{"compound": "AlCl3/monoclinic HfO2(001) adsorption system, bare surface", "system": "intact molecule, surface coverage 0.95 nm^-2", "method": "RPBE-D3//r2SCAN+rVV10", "remark": "not checked against measurements; the surface is metastable, as it has a lower form; at best metastable, as a reacted form is lower in r2SCAN+rVV10", "binding energy relative to ½ Al2Cl6 (negative = more stable than ½ Al2Cl6) [eV]": -1.98}
{"compound": "InGaZnO4", "space_group": "P2/m", "system": "Sn on Ga's site next to Zn on Ga's site, with its cations ordered, in its lowest form at each charge", "method": "HSEsol", "remark": "not checked against measurements", "ΔV_rel (q = +1, EF = EV) [Å3]": 12.1, "relaxation volume for q = +1, EF at the CBM [Å3]": 15.8}